When a magnesium atom occupying a scandium lattice site (Mg_Sc) (3-fold site) in rhombohedral Sc2Ge3S3Te3 (R3m) (1/6 substitution) is calculated with DFT (LDA), the density of states within about 0.4 eV of the Fermi level is 0.158 states/eV per atom.

When MgRu2Ge2 (I4/mmm) is calculated with DFT-r2SCAN, the density of states within about 0.4 eV of the Fermi level is 0.341 states/eV per atom.

We ran DFT-r2SCAN on Mo substituting for Fe in ScMnFe4 (F-43m) (25% Mo) (remark: doubtful) and found that its density of states within about 0.4 eV of the Fermi level is 0.668 states/eV per atom, its spin polarisation near the Fermi level is -4.69 %, its net spin moment of the cell is 8.045 μB and its largest spin moment on one atom is 3.722 μB.

We ran DFT-HSE06 on hexagonal Zr3CN2 (P-6m2) and found that its density of states within about 0.4 eV of the Fermi level is 0.210 states/eV per atom.

When a germanium atom occupying an aluminum lattice site (Ge_Al) (site 2 of 2) in D022 NbAl3 (1/27 substitution) is calculated with MS-B86bl, the density of states within about 0.4 eV of the Fermi level is 0.173 states/eV per atom.

When orthorhombic Ta2Pt2SiGe (Pmn21) is calculated with LAK, the density of states within about 0.4 eV of the Fermi level is 0.480 states/eV per atom.

When Ge substituting for Ga in Au3Ag3Ga (P63/m) (1 in 4) is calculated with DFT-PBEsol, the density of states within about 0.4 eV of the Fermi level is 0.291 states/eV per atom.

When MnFeBr4 (R-3m) is calculated with DFT (LDA), the density of states within about 0.4 eV of the Fermi level is 0.569 states/eV per atom, the spin polarisation near the Fermi level is -97.73 % and the largest spin moment on one atom is 4.473 μB.

We ran DFT-PBEsol on a silver atom occupying a platinum lattice site (Ag_Pt) (next to 12 Pt) in tetragonal MoPt4 (I4/mmm) (5% Ag-doped) and found that its density of states within about 0.4 eV of the Fermi level is 0.922 states/eV per atom.

When a neutral Cu-on-Zn antisite (next to 7 Cu and 1 Ni) in NiCu2Zn3 (P-3m1) (36-atom cell) is calculated with DFT-PBEsol, the density of states within about 0.4 eV of the Fermi level is 0.356 states/eV per atom.

We ran DFT-HSE06 on monoclinic Co3NiB4 (Cm) and found that its density of states within about 0.4 eV of the Fermi level is 0.213 states/eV per atom.

When trigonal YCoGa (P31m) is calculated with DFT-r2SCAN, the density of states within about 0.4 eV of the Fermi level is 0.830 states/eV per atom.

When a neutral silicon vacancy defect (Vac_Si) (next to 2 Hf, 6 Si and 4 Ti) in monoclinic HfTi3Ni3Si5 (Pm) (supercell size: 24 atoms) is calculated with DFT-HSE06, the density of states within about 0.4 eV of the Fermi level is 0.483 states/eV per atom.

We ran DFT-HSE06 on orthorhombic Si2CGe (Pmm2) and found that its density of states within about 0.4 eV of the Fermi level is 0.053 states/eV per atom.

We ran rVV10 on a selenium atom occupying a bromine lattice site (Se_Br) in hexagonal Zr2Br3Cl3 (P-62m) (1/9 substitution) and found that its density of states within about 0.4 eV of the Fermi level is 0.227 states/eV per atom.

When a neutral Hf vacancy (site 1 of 2) in Hf2TiMo3N6 (P1) (36-atom cell) is calculated with DFT-HSE06, the density of states within about 0.4 eV of the Fermi level is 0.230 states/eV per atom.

When a silicon atom occupying a germanium lattice site (Si_Ge) in orthorhombic CoNiGe4 (Fmmm) (1/16 substitution) is calculated with DFT-HSE06, the density of states within about 0.4 eV of the Fermi level is 0.248 states/eV per atom.

We ran TM on Zr substituting for Ti in B19 TiPt (Pmma) (12.5% Zr) and found that its density of states within about 0.4 eV of the Fermi level is 0.953 states/eV per atom.

We ran DFT-r2SCAN on a bismuth atom occupying an iron lattice site (Bi_Fe) in orthorhombic FeB (Cmcm) (1/12 substitution) and found that its density of states within about 0.4 eV of the Fermi level is 0.554 states/eV per atom, its spin polarisation near the Fermi level is -32.21 %, its net spin moment of the cell is 21.93 μB and its largest spin moment on one atom is 2.354 μB.

When trigonal Hf2ZrTi3N6 (P3m1) is calculated with r²SCAN+D3(BJ), the density of states within about 0.4 eV of the Fermi level is 0.302 states/eV per atom.

We ran DFT (LDA) on a silicon atom occupying a germanium lattice site (Si_Ge) (10-fold site) in monoclinic ZrTi6Ge4 (C2/m) (1/12 substitution) and found that its density of states within about 0.4 eV of the Fermi level is 0.982 states/eV per atom.

We ran rev-vdW-DF2 on monoclinic TaSn2SSe5 (Cm) and found that its density of states within about 0.4 eV of the Fermi level is 0.236 states/eV per atom.

When neutral palladium on the antimony site (Pd_Sb) (9-fold site) in hexagonal SrPd6Sb4 (P-6m2) (supercell size: 33 atoms) is calculated with LAK, the density of states within about 0.4 eV of the Fermi level is 0.497 states/eV per atom.

When Mg2CuNiGe2 (Ibam) is calculated with OFR2, the density of states within about 0.4 eV of the Fermi level is 0.449 states/eV per atom.

When a neutral rhodium vacancy defect (Vac_Rh) (13-fold site) in tetragonal YSc2Rh3 (P4/mmm) (supercell size: 24 atoms) is calculated with vdW-DF-cx, the density of states within about 0.4 eV of the Fermi level is 0.536 states/eV per atom.

When neutral calcium on the iridium site (Ca_Ir) in tetragonal CaNb2Ir2 (I4/mmm) (supercell size: 25 atoms) is calculated with HISS, the density of states within about 0.4 eV of the Fermi level is 0.525 states/eV per atom.

When hexagonal La2PdAs2 (P63/mmc) is calculated with DFT-HSE06, the density of states within about 0.4 eV of the Fermi level is 0.150 states/eV per atom.

When tetragonal Ti2RhCo5 (I4/mmm) is calculated with DFT-r2SCAN, the density of states within about 0.4 eV of the Fermi level is 1.143 states/eV per atom.

When a cadmium atom occupying a magnesium lattice site (Cd_Mg) (6-fold site) in orthorhombic CaMg4Rh (Pmma) (1/16 substitution) is calculated with DFT-r2SCAN, the density of states within about 0.4 eV of the Fermi level is 0.495 states/eV per atom.

We ran DFT-HSE06 on a neutral H interstitial in YScSe2 (R3m) (28-atom cell) and found that its density of states within about 0.4 eV of the Fermi level is 0.332 states/eV per atom.

We ran DFT-HSE06 on Li substituting for Au (next to 2 In and 4 Sn) in Au4InSn5 (C2/m) (1 in 20) and found that its density of states within about 0.4 eV of the Fermi level is 0.327 states/eV per atom.

When a neutral Ru vacancy in HfRu3C (Pm-3m) (40-atom cell) is calculated with DFT-HSE06, the density of states within about 0.4 eV of the Fermi level is 0.216 states/eV per atom.